First-principles data

Crystal & Symmetry & System & Theory & Surface formation energy [J m-2] \\
\hline
CuAl5 & P4/mmm & (101) surface, 5.4 Å film & DFT-r2SCAN & 1.1 \\
Ca$_{2}$AlSi(010) surface & Amm2 & 19.9 Å thin film & DFT-r2SCAN & 1.0 \\